{"formula": "baddeleyite-type HfO2", "case": "Ta_i defect, charge -2, spin 1/2, about C1 symmetry, nucleus: Hf with 7 O at 2.03 to 2.24 Å, 5.23 Å from the atom with the most spin", "xc": "HSE", "remark": "hardly checked against measurements for such a metal; this charge is never the stable one; the orbital term is left out, and may be large; the isotropic part lacks core polarization", "Hf-177 isotropic HFCC [MHz]": 23.4, "¹⁷⁷Hf anisotropic hyperfine parameter b (A∥ = a + 2b) [MHz]": 1.41}